Computed values

ZrSiO4 in I41/amd, Cd on Si's site
functional: DD-RSH-CAM
remark: this charge state isn't settled
shortest Cd–O separation, defect charge +3: 2.01 Å
cadmium displacement from the lattice site in the +3 charge state: 1.79 Å
shortest Cd–O separation, defect charge +1: 1.97 Å
cadmium displacement from the lattice site in the +1 charge state: 1.40 Å
shortest Cd–O separation, defect charge -2: 2.01 Å
cadmium displacement from the lattice site in the -2 charge state: 0.02 Å